Formula	Method	Remark	Reaction energy for separately adsorbed reactants and products [eV]
the reaction CNH2* → NH2* + C* on Ru(10-11)	rev-vdW-DF2	not checked against measurements	-0.75
MoCl5* + B* → MoCl4* + BCl* on Mo(110)	r2SCAN+rVV10//rev-vdW-DF2	this method puts whole depositions too far uphill	-0.46